First-principles data

When Rh2Sc2Zn15 in R-3m is calculated with DFT (r2SCAN), the colour CIELAB (L*) is 81, the colour CIELAB (a*) is 3, the colour CIELAB (b*) is 6 and the colour CIELAB (C*) is 7. We ran r2SCAN+rVV10 on BiCaPd in F-43m and found that its colour CIELAB (L*) is 55, its colour CIELAB (a*) is -10, its colour CIELAB (b*) is -21 and its colour CIELAB (C*) is 24. When Ca2Ge2IrRh in Ibam is calculated with DFT (r2SCAN), the colour CIELAB (L*) is 74, the colour CIELAB (a*) is -4, the colour CIELAB (b*) is 10 and the colour CIELAB (C*) is 11. We ran DFT (r2SCAN) on Ge3Pa in Pm-3m and found that its colour CIELAB (L*) is 79, its colour CIELAB (a*) is 0.00, its colour CIELAB (b*) is 0.00 and its colour CIELAB (C*) is 0.00. We ran DFT (r2SCAN) on Sc3RhPd2 in P4/mmm and found that its colour CIELAB (L*) is 72, its colour CIELAB (a*) is 2, its colour CIELAB (b*) is 23 and its colour CIELAB (C*) is 23. We ran DFT (r2SCAN) on Ca3InMg2Pt3 in Amm2 and found that its colour CIELAB (L*) is 84, its colour CIELAB (a*) is -6, its colour CIELAB (b*) is 16 and its colour CIELAB (C*) is 17. When Ga2Pt9Ta in P4/mmm is calculated with DFT (r2SCAN), the colour CIELAB (L*) is 82, the colour CIELAB (a*) is -2, the colour CIELAB (b*) is -1 and the colour CIELAB (C*) is 3. When La3PdPtRhSn3 in P-6 is calculated with DFT (r2SCAN), the colour CIELAB (L*) is 75, the colour CIELAB (a*) is 2, the colour CIELAB (b*) is 3 and the colour CIELAB (C*) is 3. When Rh2Te in Pnma is calculated with DFT (r2SCAN), the colour CIELAB (L*) is 77, the colour CIELAB (a*) is -3, the colour CIELAB (b*) is 1 and the colour CIELAB (C*) is 3. We ran DFT (r2SCAN) on Ir2O7Sc2 in Fd-3m and found that its colour CIELAB (L*) is 47, its colour CIELAB (a*) is -1, its colour CIELAB (b*) is -9 and its colour CIELAB (C*) is 9. When Sc2MoGa5 in I4mm is calculated with DFT (r2SCAN), the colour CIELAB (L*) is 78, the colour CIELAB (a*) is -2, the colour CIELAB (b*) is 0.00 and the colour CIELAB (C*) is 2. We ran DFT (r2SCAN) on BaAuIn2Al in I4mm and found that its colour CIELAB (L*) is 79, its colour CIELAB (a*) is 5, its colour CIELAB (b*) is 2 and its colour CIELAB (C*) is 5. We ran DFT (r2SCAN) on YNi2Zn5 in Immm and found that its colour CIELAB (L*) is 81, its colour CIELAB (a*) is 6, its colour CIELAB (b*) is 2 and its colour CIELAB (C*) is 6. We ran DFT (r2SCAN) on Al2Pd3 in P6_3/mmc and found that its colour CIELAB (L*) is 83, its colour CIELAB (a*) is -1, its colour CIELAB (b*) is 3 and its colour CIELAB (C*) is 3. We ran DFT (r2SCAN) on Y6ZnAl5 in Cmmm and found that its colour CIELAB (L*) is 82, its colour CIELAB (a*) is 0.00, its colour CIELAB (b*) is 3 and its colour CIELAB (C*) is 3. We ran DFT (r2SCAN) on AgAuBaZn2 in Imm2 and found that its colour CIELAB (L*) is 84, its colour CIELAB (a*) is 3, its colour CIELAB (b*) is 2 and its colour CIELAB (C*) is 4. We ran r2SCAN+rVV10 on RbPTeSe3 in C2/m and found that its colour CIELAB (L*) is 58, its colour CIELAB (a*) is -3, its colour CIELAB (b*) is -5 and its colour CIELAB (C*) is 6. We ran DFT (r2SCAN) on AuC3Sc4 in P6_3/mmc and found that its colour CIELAB (L*) is 83, its colour CIELAB (a*) is -3, its colour CIELAB (b*) is 10 and its colour CIELAB (C*) is 10. When Ir2La5Pt2 in Cmce is calculated with DFT (r2SCAN), the colour CIELAB (L*) is 76, the colour CIELAB (a*) is 4, the colour CIELAB (b*) is 3 and the colour CIELAB (C*) is 5. When Cr2IrMnO8 in Cmmm is calculated with r2SCAN+U, the colour CIELAB (L*) is 58, the colour CIELAB (a*) is 2, the colour CIELAB (b*) is 1 and the colour CIELAB (C*) is 3. When Au2La3Pd4 in C2/m is calculated with DFT (r2SCAN), the colour CIELAB (L*) is 73, the colour CIELAB (a*) is -1, the colour CIELAB (b*) is -2 and the colour CIELAB (C*) is 3. We ran DFT (r2SCAN) on EuCrO4 in I41/amd and found that its colour CIELAB (L*) is 45, its colour CIELAB (a*) is 0.00, its colour CIELAB (b*) is -3 and its colour CIELAB (C*) is 3. We ran DFT (r2SCAN) on BaTiPt in P4/nmm and found that its colour CIELAB (L*) is 74, its colour CIELAB (a*) is -9, its colour CIELAB (b*) is 6 and its colour CIELAB (C*) is 11. We ran DFT (r2SCAN) on CuP2Zr6 in P-62m and found that its colour CIELAB (L*) is 79, its colour CIELAB (a*) is -1, its colour CIELAB (b*) is 5 and its colour CIELAB (C*) is 5. We ran DFT (r2SCAN) on CuHfPd6 in P4/mmm and found that its colour CIELAB (L*) is 78, its colour CIELAB (a*) is -2, its colour CIELAB (b*) is -5 and its colour CIELAB (C*) is 5. We ran DFT (r2SCAN) on Ge2PtSnSr in I4mm and found that its colour CIELAB (L*) is 76, its colour CIELAB (a*) is 0.00, its colour CIELAB (b*) is 1 and its colour CIELAB (C*) is 1. When Al3Ca in Pmmn is calculated with DFT (r2SCAN), the colour CIELAB (L*) is 85, the colour CIELAB (a*) is -1, the colour CIELAB (b*) is -3 and the colour CIELAB (C*) is 3. We ran DFT (r2SCAN) on IrMgRuSb in F-43m and found that its colour CIELAB (L*) is 76, its colour CIELAB (a*) is -5, its colour CIELAB (b*) is 7 and its colour CIELAB (C*) is 9. We ran DFT (r2SCAN) on Hf2VAl3 in P63/mmc and found that its colour CIELAB (L*) is 78, its colour CIELAB (a*) is -1, its colour CIELAB (b*) is 2 and its colour CIELAB (C*) is 2. When In2S4Sc in Imma is calculated with DFT (r2SCAN), the colour CIELAB (L*) is 45, the colour CIELAB (a*) is 1, the colour CIELAB (b*) is -17 and the colour CIELAB (C*) is 17. We ran r2SCAN+rVV10 on PdPt3Te8 in C2/m and found that its colour CIELAB (L*) is 86, its colour CIELAB (a*) is -2, its colour CIELAB (b*) is 1 and its colour CIELAB (C*) is 2. When In5Mg4Pd2 in P2/m is calculated with DFT (r2SCAN), the colour CIELAB (L*) is 93, the colour CIELAB (a*) is 0.00, the colour CIELAB (b*) is 2 and the colour CIELAB (C*) is 2.